HSE06 gives ScPt5As in P4/mmm, tetragonal a formation energy per atom of -0.95 eV atom⁻¹.
vdW-DF2 predicts that SnNi2SeS2 in C2/m, monoclinic (remark: doubtful: it includes the strain energy of another functional's geometry) has a formation energy per atom of -0.28 eV atom⁻¹.
HSE06 predicts that Co6NiGe2Si2 in P3m1, trigonal (remark: doubtful: it includes the strain energy of another functional's geometry) has a formation energy per atom of -0.19 eV atom⁻¹.
PET-OMAD-S (machine-learned potential) gives Cu2HgPbS2Te2 in Fmm2 a formation energy per atom of -0.12 eV atom⁻¹.
optB86b-vdW predicts that WRu6Si5 in Cmmm, orthorhombic (remark: doubtful: it includes the strain energy of another functional's geometry) has a formation energy per atom of -0.37 eV atom⁻¹.
rev-vdW-DF2 gives WPbS2Se2 in P3m1, trigonal a formation energy per atom of -0.11 eV atom⁻¹.
r²SCAN predicts that Sr6N2BiAs in Fm-3m has a formation energy per atom of -1.08 eV atom⁻¹.
MACE-MPA-0 (machine-learned potential) predicts that ZrRuSi in P4/nmm has a formation energy per atom of -0.79 eV atom⁻¹.
PBEsol gives PtCo2PdNi4 in Pmmm, orthorhombic a formation energy per atom of 0.00 eV atom⁻¹.
TM predicts that ZnIr2Ge in Fm-3m, cubic has a formation energy per atom of -0.27 eV atom⁻¹.
r²SCAN predicts that WNiCu in Cmmm, orthorhombic has a formation energy per atom of 0.30 eV atom⁻¹.
r2SCAN+D3(BJ)-ATM predicts that C5H4N2O3Se2 in P-1, triclinic has a formation energy per atom of -0.36 eV atom⁻¹.
r²SCAN predicts that MoP2 in Cmc21, orthorhombic has a formation energy per atom of -0.56 eV atom⁻¹.
r²SCAN gives Cs5LiSbAs in R3m, rhombohedral a formation energy per atom of -0.53 eV atom⁻¹.
MACE-MPA-0 (machine-learned potential) predicts that HfTi2VN4 in Cm, monoclinic has a formation energy per atom of -1.58 eV atom⁻¹.
HSE06 gives PbCd2SnTe4 in Pmmm, orthorhombic (remark: doubtful: it includes the strain energy of another functional's geometry) a formation energy per atom of -0.36 eV atom⁻¹.